* gaseous SiCl2(OiPr), name: dichloro(isopropoxo)silicon: ωB97M-V//ωB97X-D3(BJ) silicon 3p content of the orbital containing the added electron in the relaxed negative ion 33 %, silicon 3s content of the orbital containing the added electron in the relaxed negative ion 33 %, chlorine 3p content of the orbital containing the added electron in the relaxed negative ion 27 %, r.m.s. radius of the attached electron's orbital in the geometry-optimised anion 1.9 Å
* aqueous [Sn(C2O4)(H2O)2], seesaw, singlet, ligand bound by 2 carboxyl O; ligand, in any protonation state: oxalate: B3LYP-D4/C-PCM with 12 explicit outer waters average Sn–O(carboxyl) bond length 2.218 Å, ⟨r(Sn–OH2)⟩ 2.437 Å, nHB donated to outer-shell waters 4, number of hydrogen bonds accepted from outer-sphere water molecules 4
* a-HfO2 with a surface OH coverage of 6.7 per nm², reaction O-H* + Hf(NMe2)4 → O-Hf(NMe2)3* + HNMe2 (Hf(NMe2)4 = tetrakis(dimethylamido)hafnium) at a full inhibitor layer of methoxytrimethylsilane (bound by SiMe3(OMe) + H* → SiC3H9* + CH4O; 2.5 per nm²), less one molecule per cell,, 1.19 nm² cell: ωB97M-V//r²SCAN+rVV10 (remark: not checked against measurements; from a constrained structure, not a true saddle; one patch of a glass that a learned potential made) apparent barrier (transition state vs. separated reactants) -1.36 eV, ETS(inhibited) − ETS(uninhibited), each at its best site 0.77 eV
* prereaction complex for the ligand exchange HfI4(g) + SiH3N(CH3)2(g) → Hf(N(CH3)2)I3(g) + SiH3I(g), singlet: ωB97X-D3(BJ) Hf–I distance (bond broken in the reaction) 2.70 Å, MBO of the Hf–I bond that breaks in the reaction 1.09, Si–N distance (bond broken in the reaction) 1.81 Å, MBO of the Si–N bond that breaks in the reaction 0.82, hafnium–nitrogen distance for the bond that the reaction forms 2.44 Å, Mayer bond index of the Hf-N bond that the reaction creates 0.36
* amorphous InGaZnO4 surface with 6.9 OH nm⁻², etch step *In + *OH + HF(g) + H2O(g) → *In-F + H2O(g) + H2O(g) (HF turning OH into H2O, with H2O as the proton's relay, with its F going to In), 1.16 nm² cell: RPBE//r²SCAN+rVV10 (remark: not checked against measurements; a barrierless path may exist; a higher saddle may lie on the way; one patch of a glass that a learned potential made; the saddle covers only a later part of the step; the surface is metastable, as it has a lower form) barrier height measured from the adsorbed state 0.21 eV, energy of the transition state relative to the isolated reactants -0.93 eV, max_(i<j) (Ej − Ei) along the reaction path, including desorption 0.52 eV
* amorphous In-Ga-O with In:Ga = 2:1, H atom (neighbours In at 1.88 Å (which has 4 O), In at 1.92 Å (4 O); nearest O at 2.64 and 2.70 Å) at interstitial H (charge -1; as H on metal; nearest metals In at 1.9 Å, In at 1.9 Å, In at 2.8 Å, In at 3.0 Å and In at 3.3 Å): r2SCAN (remark: such values missed their lab check, which had only other elements; a learned potential made the glass; usually not the lowest form at this charge; includes a lasting rearrangement of the glass) ²H quadrupole coupling constant C_Q 0.070 MHz, ηQ 0.09
* otherwise H-covered 4H-SiC(0001) with bilayer steps, reaction SiH2Cl2(g) → SiHCl2* + H* (dissociative adsorption) at two neighbouring atoms of a step's edge (bare C and bare C), 2.62 nm² cell: r²SCAN+rVV10 ZPE contribution to the surface reaction barrier Ea, referenced to the adsorbed reactant -0.09 eV, ZPE correction to the transition state energy, referenced to the separated reactants -0.09 eV, ZPE contribution to the adsorption energy of the precursor state before reaction 0.01 eV, ΔZPE of reaction (separated reactants → product) 0.15 eV
* amorphous In2O3, In atom (bonded to 6 O; 3.80 Å from the defect) at interstitial H (charge +1; as a hydroxyl; nearest metals In at 2.6 Å, In at 2.8 Å, In at 2.9 Å, In at 3.2 Å and In at 3.3 Å): LAK on r²SCAN geometries (remark: such values missed their lab check, which had only other elements; a learned potential made the glass) ¹¹⁵In nuclear quadrupole coupling constant (C_Q) -136 MHz
* an adlayer of atomic Rh on Rh(211), 1.07 nm² cell: r²SCAN+rVV10//rev-vdW-DF2 (remark: not checked against measurements; the slab's lower magnetic state isn't used) adsorbate formation energy averaged over the layer, 0.9 nm⁻², taking Rh(s) as the zero of energy for Rh 0.39 eV, adsorbate formation energy averaged over the layer, 5.6 nm⁻², taking Rh(s) as the zero of energy for Rh 0.02 eV, adsorbate formation energy averaged over the layer, 11.2 nm⁻², taking Rh(s) as the zero of energy for Rh 0.02 eV, adsorbate formation energy averaged over the layer, 16.9 nm⁻², taking Rh(s) as the zero of energy for Rh 0.02 eV
* breakdown of N2 already adsorbed on mixed aluminum/nickel-terminated NiAl(110) into 2 adsorbed nitrogen atoms: RPBE//rev-vdW-DF2 (remark: not checked against measurements) reaction energy for separately adsorbed reactants and products 0.04 eV
* beta-silicon nitride, point defect As_Si, net spin 0 μB at charge -1 and 1 μB at charge -2: HSE06 (remark: it has rearranged away from the named sites; one charge is never the lowest (negative U); such energies were too low in their lab check) E_opt (vertical), electron photoionization to the conduction band from charge -2 2.50 eV, vertical emission energy for radiative hole capture at charge state -2 3.27 eV
* bare Co(0001) surface, reaction Hf(NMe2)4 → C8H23HfN4* + H* (by C-H scission; Hf(NMe2)4 = tetrakis(dimethylamido)hafnium) at a full inhibitor layer of ethanol (bound by EtOH → C2H5O* + ½ H2; 5.4 per nm²), 1.47 nm² cell, gas at 10 Pa: transition-state theory on r²SCAN+rVV10 (remark: not checked against measurements; an unconfirmed saddle; the inhibitors move aside, over an unknown barrier; with estimated vibrations) kB T² d ln k/dT for the reaction from the adsorbed state at 250 °C 1.72 eV, log10(ν / s⁻¹) of the reaction out of the adsorbed state at 250 °C 9.9, log10 of the rate constant from the adsorbed state in s⁻¹ at 250 °C -6.7, lg(k_rev/s⁻¹), T = 250 °C 9.5, log10 of the probability of reaction per gas-surface collision at 250 °C -20.4
* wurtzite AlN with Mg on 16.7% of the cation sites and V on 8.33% of the cation sites, stress-free, one quasi-random Al36Mg8V4N48 cell: HSE06 (remark: the same calculation in r2SCAN+rVV10 missed its lab check) thickness-extensional coupling factor squared, k_t² 7.9 %
* gallium nitride, Ge_Ga-V_Ga, charge -1, spin 1/2, about Cs symmetry, nucleus: N with 3 Ga at 1.92 Å, with the most spin: DD-PBE0 on HSE06 geometries a_iso(¹⁴N) 34.4 MHz, ¹⁴N dipolar HFCC A_dip (A∥ = A_iso + 2A_dip) 37.6 MHz, ¹⁴N NQCC 3.88 MHz, net unpaired spin inside the atomic Voronoi polyhedron 0.814 electrons
* gaseous P(OH), name: hydroxophosphorus: ωB97M-V//ωB97X-D3(BJ) phosphorus 3p content of the orbital containing the added electron in the relaxed negative ion 93 %, r.m.s. radius of the attached electron's orbital in the geometry-optimised anion 1.8 Å
* splitting of surface-bound HF into adsorbed fluorine and hydrogen atoms on Si-terminated tetragonal MoSi2(112): optB88-vdW//rev-vdW-DF2 (remark: not checked against measurements) reaction energy for separately adsorbed reactants and products -2.05 eV
* diamond cubic Si (space group Fd-3m), Pt on Si's site next to interstitial C, charge -1, spin 1/2, about Cs symmetry, nucleus: Pt with 5 Si at 2.35 to 2.51 Å, part of the defect, 3.47 Å from the atom with the most spin: r²SCAN on HSE06 geometries (remark: transition-metal guests' couplings missed their lab check; in a test radical the isotropic part was over 25% off the all-electron value) ¹⁹⁵Pt isotropic hyperfine constant -18.2 MHz, anisotropic ¹⁹⁵Pt hyperfine coupling constant b (A∥ = a + 2b) 10.7 MHz
* pristine Mo(110), ordered monolayer of the thiol C12H23F3S (R-SH → RS* + ½ H2, R = 12,12,12-trifluorododecyl), 3.58 molecules per nm², 1 per cell: rev-vdW-DF2 (remark: this kind of calculation missed its lab check; such changes were mostly too negative) work-function modification Δϕ due to the coating -0.81 eV
* reaction Ru(EtCp)2* → Ru(EtCp)* + (EtCp)* on Ru(0001) precovered with 7.5 O per nm², 1.59 nm² cell: rev-vdW-DF2 (remark: this method missed its lab check on clean surfaces' barriers; DFT didn't follow the whole path) forward activation barrier from the adsorbed reactant 1.76 eV, apparent activation energy relative to the gas-phase reactant 0.44 eV
* gaseous GeOBr2, name: dibromooxogermanium: B2GP-PLYP-D3(BJ)//ωB97X-D3(BJ) (remark: not checked against measurements) adiabatic IP 10.13 eV, vertical electron affinity 1.25 eV, electron affinity E(optimized neutral) − E(optimized anion) 2.55 eV, vertical electron detachment energy of the anion 3.56 eV
* nickeline (nickel arsenide), r2SCAN structure: r²SCAN+SOC (remark: the lattice has imaginary phonons at 295 K in one or more functionals) resistivity–mean free path product for transport along a, constant-λ approximation 8.91 ×10⁻¹⁶ Ω m², resistivity–mean free path product for transport along c, constant-λ approximation 7.89 ×10⁻¹⁶ Ω m², ρλ (constant λ, from direction-averaged σ) 8.54 ×10⁻¹⁶ Ω m²
* a-InGaZnO (In:Ga:Zn = 4:1:1), O atom (neighbours Ga at 1.83 Å (which has 4 O), In at 2.10 Å (5 O), In at 2.14 Å (5 O)), defect-free, quenched sample 2, 1 eV broadening, energy scale calibrated to ZnO's measured peak: r²SCAN with a full core hole (remark: such values missed their lab check; a learned potential made the glass) O K-edge absorption onset at a cross section of 0.25 Mb 531.92 eV, O K-edge XAS intensity-weighted average energy (IWAE, 528–548 eV) 538.41 eV, energy position of peak 1 of 4 in the O K-edge X-ray absorption near-edge structure 533.4 eV, O K-edge absorption peak energy (2nd of 4 peaks) 535.4 eV, O K-edge absorption peak energy (3rd of 4 peaks) 537.9 eV, photon energy of the 4th of 4 absorption maxima at the oxygen K edge 544.4 eV
* MoOBr2(a) → MoBr2(a) + O(a) on the Si-terminated (110) face of Mo5Si3: harmonic transition-state theory on optB88-vdW//rev-vdW-DF2 (remark: the same calculation in rev-vdW-DF2 missed its lab check on barriers; the saddle has no imaginary mode on a rigid slab; the barrier may be too low, as DFT didn't follow the whole path) log10 k_fwd (s⁻¹) at 200 °C 12.0, log10 k_fwd (s⁻¹) at 300 °C 12.2, log10 k_fwd (s⁻¹) at 400 °C 12.4, log₁₀(k_−1/s⁻¹), reverse step, per site with θ = 1 for each reacting adsorbate, T = 300 °C 5.8
* reaction Sc(Cp)* → Sc* + (Cp)* on Sc/Si-terminated ScSi(010) (axes c < a < b): rev-vdW-DF2 (remark: DFT didn't follow the whole path) length of the breaking Sc-C bond in the transition state 3.26 Å, magnitude of the TS imaginary frequency with the slab atoms held fixed 24 1/cm, net QTAIM charge on the adsorbate in the transition state -0.34 e, ZPE correction to Ea,fwd 0.01 eV
* F⁺ fragment ion production via e⁻ + CuF(OH) → Cu(OH) + F⁺ + 2e⁻ in the gas phase: r²SCAN-D4//ωB97X-D3(BJ) (remark: not checked against measurements; the double hybrid and the other functionals disagree) thermochemical reaction threshold ΔE(0 K) 21.88 eV
* the reaction Ir(MeCp)(chd)* + O* → Ir(cyclo[C(CH2)CHCHCHCH])(chd)* + OH* on Ir(111) precovered with 7.4 O per nm², 1.61 nm² cell, chd: 1,3-cyclohexadiene: r²SCAN+rVV10//rev-vdW-DF2 (remark: the same calculation in rev-vdW-DF2 missed its lab check on clean surfaces' barriers; an adsorbed state may be short-lived) activation barrier from reactants adsorbed at infinite separation 1.29 eV
* hafnium monosilicide (space group #62), stoichiometric crystal: r²SCAN + transition-state theory with r²SCAN vibrations (remark: this method missed its lab check on diffusion in compounds; a lower path may exist) activation energy for net-transport (non-tracer) diffusion of whole formula units along the c axis at 300 °C 6.09 eV, base-10 logarithm of the formula-unit diffusion coefficient for net, non-tracer transport parallel to c, in cm²/s, at 100 °C -81.9, base-10 logarithm of the formula-unit diffusion coefficient for net, non-tracer transport parallel to c, in cm²/s, at 300 °C -53.3, base-10 logarithm of the formula-unit diffusion coefficient for net, non-tracer transport parallel to c, in cm²/s, at 400 °C -45.3, c-axis Arrhenius prefactor of the net-transport diffusivity of formula units, non-tracer 2 cm²/s, diffusional activation volume, net transport of stoichiometric formula units rather than tracer, c direction 1.60 atomic volumes
* Si-doped antipolar orthorhombic Pbca HfO2 with 6.25% of the cation sites occupied by Si, clamped to the polar phase's (111) plane at +1% biaxial strain, in its own lowest orientation, one quasi-random Hf30Si2O64 cell: r²SCAN+rVV10 (remark: not checked against measurements) minimum pseudocubic lattice parameter 5.015 Å, intermediate pseudo-cubic cell parameter 5.056 Å, largest pseudocubic lattice parameter 5.216 Å
* gas-phase insertion WH2Cp2 + SiH2 → WH(SiH3)Cp2: ωB97X-D3(BJ) ΔS‡ (298 K, 1 bar, singlet path, vs. separated reactants) -160.9 J/(mol K), zero-point energy correction to the activation enthalpy from separated reactants (singlet pathway) 10.1 kJ/mol
* gas-phase reaction AgCl(SMe2) → AgCl + Me2S: a collision-limit estimate on CCSD(T)//PBE0-D3(BJ) (remark: not checked against measurements) upper-limit estimate of log10(k∞ / s⁻¹) at T = 200 °C 2.6, upper-limit estimate of log10(k∞ / s⁻¹) at T = 300 °C 5.2, upper-limit estimate of log10(k∞ / s⁻¹) at T = 400 °C 7.0
* vertical heterostructure of bottom MoS2 (AbA), middle WS2 (BcB) and top MoS2 (CaC) monolayers, sites lettered from the bottom, anions in capitals, strained to a common lattice: rev-vdW-DF2 (remark: not checked against measurements) unit-cell parameter 3.166 Å, layer-layer binding energy per vdW interface 22.46 meV Å⁻², change in electrostatic potential from the bottom vacuum to the top vacuum -123.3 mV, out-of-plane 2D polarization (positive upward) -1.092 pC/m
* short-circuited CoSi2(001)/HfO2(001)/CoSi2(001) capacitor with a ferroelectric Pca2_1 film and Si-terminated electrodes, 8 cation planes thick, fluorite-type CoSi2 strained to fit the film, abrupt single-domain model, polarization counted from cubic fluorite: TASK on r²SCAN+rVV10 geometries (remark: the same calculation in r2SCAN+rVV10 missed its lab check; the electrode is strained by up to 5.6%; includes any change in the interface's bonding) n-type Schottky barrier for P away from the electrode relative to P toward it 0.07 eV